[DFT-r2SCAN] tetragonal NbMoRu in P4/nmm, #129: niobium electric field gradient (Vzz) = 1.18 ×10²¹ V/m², electric field gradient asymmetry η at the niobium nucleus = 0.00, magnitude of e²qQ/h at the Nb site = 9.17 MHz, highest ν_NQR(Nb) = 1.53 MHz, molybdenum electric field gradient (Vzz) = 2.94 ×10²¹ V/m², electric field gradient asymmetry η at the molybdenum nucleus = 0.00
[DFT-r2SCAN] orthorhombic La4CoSnBi in Cmcm, #63: cobalt electric field gradient (Vzz) = -13.2 ×10²¹ V/m², electric field gradient asymmetry η at the cobalt nucleus = 0.00, magnitude of e²qQ/h at the Co site = 134 MHz, highest ν_NQR(Co) = 28.7 MHz, tin electric field gradient (Vzz) = -3.80 ×10²¹ V/m², electric field gradient asymmetry η at the tin nucleus = 0.07
[r2SCAN+rVV10] tetragonal NaAg2PSe4 in I-42m, #121: sodium electric field gradient (Vzz) = 0.39 ×10²¹ V/m², electric field gradient asymmetry η at the sodium nucleus = 0.00, magnitude of e²qQ/h at the Na site = 0.979 MHz, highest ν_NQR(Na) = 0.489 MHz, silver electric field gradient (Vzz) = 7.53 ×10²¹ V/m², electric field gradient asymmetry η at the silver nucleus = 0.00
[DFT-r2SCAN] TaWMo2 in P4/mmm: tantalum electric field gradient (Vzz) = 4.34 ×10²¹ V/m², electric field gradient asymmetry η at the tantalum nucleus = 0.00, magnitude of e²qQ/h at the Ta site = 333 MHz, highest ν_NQR(Ta) = 71.4 MHz, tungsten electric field gradient (Vzz) = -4.89 ×10²¹ V/m², electric field gradient asymmetry η at the tungsten nucleus = 0.00
[DFT-r2SCAN] trigonal AcGeIrO6 in P-31c, #163: actinium electric field gradient (Vzz) = -22.8 ×10²¹ V/m², electric field gradient asymmetry η at the actinium nucleus = 0.00, germanium electric field gradient (Vzz) = 1.44 ×10²¹ V/m², electric field gradient asymmetry η at the germanium nucleus = 0.00, magnitude of e²qQ/h at the Ge site = 6.85 MHz, highest ν_NQR(Ge) = 1.14 MHz
[DFT-r2SCAN] orthorhombic SrAgZn2In in Imm2, #44: strontium electric field gradient (Vzz) = 2.64 ×10²¹ V/m², electric field gradient asymmetry η at the strontium nucleus = 0.37, magnitude of e²qQ/h at the Sr site = 19.5 MHz, highest ν_NQR(Sr) = 3.21 MHz, silver electric field gradient (Vzz) = 4.52 ×10²¹ V/m², electric field gradient asymmetry η at the silver nucleus = 0.81
[DFT-r2SCAN] cubic Zr3PS3 in I4132, #214: sulfur electric field gradient (Vzz) = 3.20 ×10²¹ V/m², electric field gradient asymmetry η at the sulfur nucleus = 0.23, magnitude of e²qQ/h at the S site = 5.38 MHz, highest ν_NQR(S) = 2.71 MHz
[DFT-r2SCAN] orthorhombic Li3Y3ZrO8 in C222, #21: zirconium electric field gradient (Vzz) = -6.61 ×10²¹ V/m², electric field gradient asymmetry η at the zirconium nucleus = 0.01, magnitude of e²qQ/h at the Zr site = 28.1 MHz, highest ν_NQR(Zr) = 8.44 MHz